First-principles data

When Y2MgIn [P4/mmm] is calculated with r²SCAN, the nearest-neighbour Y–In distance is 3.27 angstrom and the nearest-neighbour Y–Mg distance is 3.27 angstrom.
When Co1 Ir1 Ni1 [C2/m] is calculated with r²SCAN, the smallest cobalt–cobalt separation d_min is 2.54 angstrom, the nearest-neighbour Co–Ir distance is 2.56 angstrom and the nearest-neighbour Co–Ni distance is 2.57 angstrom.
When CaCo4Sn2Ge4 [I-42m] is calculated with r²SCAN, the nearest-neighbour Co–Ge distance is 2.29 angstrom, the nearest-neighbour Co–Sn distance is 2.57 angstrom and the nearest-neighbour Ca–Ge distance is 3.02 angstrom.
We ran r²SCAN on Nb21 Ta8 [I4/m] and found that its smallest niobium–niobium separation d_min is 2.85 angstrom and its nearest-neighbour Ta–Nb distance is 2.85 angstrom.
When K1 O6 Rh1 Sr3 [R-3c] is calculated with r²SCAN, the nearest-neighbour Rh–O distance is 2.00 angstrom, the nearest-neighbour K–O distance is 2.56 angstrom and the nearest-neighbour Sr–O distance is 2.56 angstrom.
We ran r2SCAN+U on Cl4 Cr1 V1 [C2/c] and found that its nearest-neighbour Cr–Cl distance is 2.39 angstrom and its nearest-neighbour V–Cl distance is 2.49 angstrom.
We ran r²SCAN on Ru3 V1 [P6_3/mmc] and found that its nearest-neighbour V–Ru distance is 2.62 angstrom.
We ran r²SCAN on Ca2Fe2Co3C4 [Fmmm] and found that its nearest-neighbour Fe–C distance is 1.90 angstrom, its nearest-neighbour Co–C distance is 1.99 angstrom and its nearest-neighbour Ca–C distance is 2.65 angstrom.
We ran r2SCAN+rVV10 on La4 P1 Se2 Te1 [P2/m] and found that its nearest-neighbour La–P distance is 2.98 angstrom, its nearest-neighbour La–Se distance is 2.99 angstrom and its nearest-neighbour La–Te distance is 3.18 angstrom.
When C1 Cl2 N2 Pb1 Sr1 [Cm] is calculated with r²SCAN, the nearest-neighbour C–N distance is 1.23 angstrom, the nearest-neighbour Pb–N distance is 2.51 angstrom, the nearest-neighbour Sr–N distance is 2.65 angstrom and the nearest-neighbour Sr–Cl distance is 2.96 angstrom.
We ran r2SCAN+U on Cd1 F9 Ni2 Rb3 [P-3m1] and found that its nearest-neighbour Ni–F distance is 2.01 angstrom, its nearest-neighbour Cd–F distance is 2.21 angstrom and its nearest-neighbour Rb–F distance is 2.94 angstrom.
We ran r²SCAN on Ca1 O5 Se2 [C2/c] and found that its nearest-neighbour Se–O distance is 1.66 angstrom and its nearest-neighbour Ca–O distance is 2.31 angstrom.
We ran r²SCAN on La2CuSn4 [Amm2] and found that its nearest-neighbour Cu–Sn distance is 2.54 angstrom, its smallest tin–tin separation d_min is 2.87 angstrom and its nearest-neighbour La–Sn distance is 3.34 angstrom.
We ran r²SCAN on Ag1 F6 In1 Zn1 [P-31c] and found that its nearest-neighbour Zn–F distance is 2.04 angstrom, its nearest-neighbour In–F distance is 2.09 angstrom and its nearest-neighbour Ag–F distance is 2.47 angstrom.
We ran r²SCAN on Hf1 Ru1 Si1 [Ima2] and found that its nearest-neighbour Ru–Si distance is 2.45 angstrom and its nearest-neighbour Hf–Si distance is 2.70 angstrom.
We ran r2SCAN+U on Ga1 Ni1 O4 Rh1 [P4_122] and found that its nearest-neighbour Ga–O distance is 1.86 angstrom, its nearest-neighbour Rh–O distance is 2.04 angstrom and its nearest-neighbour Ni–O distance is 2.05 angstrom.
When Fe1 Ir1 Ru1 V1 [Pmmm] is calculated with r²SCAN, the nearest-neighbour Fe–Ir distance is 2.59 angstrom and the nearest-neighbour V–Ru distance is 2.59 angstrom.
When Co2IrSi [F-43m] is calculated with r²SCAN, the smallest cobalt–cobalt separation d_min is 2.49 angstrom, the nearest-neighbour Co–Ir distance is 2.49 angstrom and the nearest-neighbour Co–Si distance is 2.49 angstrom.
When In1 Si1 Y2 [P2_1/m] is calculated with r²SCAN, the nearest-neighbour In–Si distance is 2.74 angstrom and the nearest-neighbour Y–Si distance is 3.00 angstrom.
We ran r2SCAN+U on double perovskite La2CoRuO6 and found that its nearest-neighbour Ru–O distance is 1.95 angstrom, its nearest-neighbour Co–O distance is 2.08 angstrom and its nearest-neighbour La–O distance is 2.42 angstrom.
When Ag3 Pd2 Y2 [C2/m] is calculated with r²SCAN, the smallest palladium–palladium separation d_min is 2.66 angstrom, the nearest-neighbour Pd–Ag distance is 2.76 angstrom and the nearest-neighbour Y–Pd distance is 2.81 angstrom.
When B1 Co2 Fe1 Hf1 [P4/mmm] is calculated with r²SCAN, the nearest-neighbour Co–B distance is 1.91 angstrom, the nearest-neighbour Fe–B distance is 1.94 angstrom and the nearest-neighbour Hf–Fe distance is 2.70 angstrom.
When Ba2Ca3InAl5 [P-6m2] is calculated with r²SCAN, the smallest aluminum–aluminum separation d_min is 2.70 angstrom, the nearest-neighbour Ca–Al distance is 3.31 angstrom, the nearest-neighbour Ca–In distance is 3.33 angstrom and the nearest-neighbour Ba–Al distance is 3.55 angstrom.
We ran r²SCAN on Pd1 Ti8 Zn3 [P4/mmm] and found that its nearest-neighbour Ti–Pd distance is 2.74 angstrom and its nearest-neighbour Ti–Zn distance is 2.74 angstrom.